CuScSi (P63/mmc, no. 194) by rSCAN -> energy of formation -0.66 eV/atom
Mg5GaSn (P4/mmm) by LDA -> volume 21.8 Å³/atom
Al4NAs3 (Amm2, no. 38), ε_biax = +3% in the (010) plane, all other strains zero by HSE -> lowest optical phonon at the zone centre (negative if imaginary) -165.2 cm⁻¹
Al3Ni4Ru2Ge3 (I4/mmm, no. 139) by GGA-PBEsol -> bulk modulus 184 GPa